Simulation summary

crystal & system & method & remark & result \\
\hline
gaseous ruthenium tetroxide (RuO4) & O atom (bonded to Ru; one of 4 alike), in the isolated-molecule limit & r2SCAN+rVV10 & - & bond length O-Ru 1.68 Å \\
amorphous Si$_3$N$_4$ with areal densities of 4.3 × 10¹⁴ NH$_2$/cm² and 4.3 × 10¹⁴ NH/cm² & O atom (bonded to Ru, and to N of the surface) of intact adsorbed RuO4, adsorbate coverage of 0.86 per nm² & r2SCAN+rVV10 & one small patch, and a learned potential made the glass; the surface is metastable, as it has a lower form; a bond of the surface opens & bond length O-Ru 1.91 Å; bond length O-N (to the surface) 1.42 Å; height above the adsorbate-free surface's top heavy atom -0.3 Å \\
Ru(0001), with a quarter layer of O in hcp hollows (2×2) & surface O atom (bonded to Ru, and to Si of the adsorbate; 0.9 Å above the adsorbate-free surface's top heavy atom) beside reacted SiI4 (split into ISi (on O and Ru) and 3 × I (on Ru)), coverage 0.99 per nm² & r2SCAN+rVV10 & other products may be lower & bond length O-Ru 2.08 Å; bond length O-Si (to the adsorbate) 1.60 Å \\
clean RuAl(110) & O atom (in O3Ru; bonded to Ru) of reacted RuO4 (split into O2Ru (on Al and Ru) and 2 × O (on Al and Ru)), adsorbate coverage of 1.00 per nm² & r2SCAN+rVV10 & other products may be lower & bond length O-Ru 1.67 Å; height above the adsorbate-free surface's top heavy atom 3.5 Å \\
Mo(110)-(2×1) with 0.5 ML of O in threefold hollow sites & O atom (bonded to Ru, and to 3 Mo of the surface; one of 3 alike) of intact adsorbed RuO4, adsorbate coverage of 0.89 per nm² & r2SCAN+rVV10 & partly dissociated, with a bond stretched by over 18%; at best metastable, as a reacted form is lower; a bond of the surface opens & bond length O-Ru 2.06 Å; shortest bond length O-Mo (to the surface) 2.07 Å; longest bond length O-Mo (to the surface) 2.18 Å; height above the adsorbate-free surface's top heavy atom 0.2 Å \\
bare Ir(111) & O atom (bonded to Ru, and to Ir of the surface; one of 3 alike) of intact adsorbed RuO4, coverage 0.98 per nm² & r2SCAN+rVV10 & at best metastable, as a reacted form is lower & bond length O-Ru 1.91 Å; bond length O-Ir (to the surface) 1.90 Å; height above the adsorbate-free surface's top heavy atom 1.9 Å \\
Si(111) with a full monolayer of H, one bound to each top Si atom & O atom (bonded to Ru; one of 2 alike) of intact adsorbed RuO4, adsorbate coverage of 0.87 per nm² & r2SCAN+rVV10 & at best metastable, as a reacted form is lower; a bond of the surface opens & bond length O-Ru 1.67 Å; height above the adsorbate-free surface's top heavy atom 3.9 Å \\
hydroxylated monoclinic ZrO$_2$(-111) surface (4.5 bridging OH/nm²) & O atom (bonded to Ru; accepting an H bond from O; one of 2 alike) of intact adsorbed RuO4, adsorbate coverage of 0.75 per nm² & r2SCAN+rVV10 & a bond of the surface opens & bond length O-Ru 1.71 Å; hydrogen-bond length from H to its acceptor (accepted from O) 1.83 Å; height above the adsorbate-free surface's top heavy atom 1.6 Å \\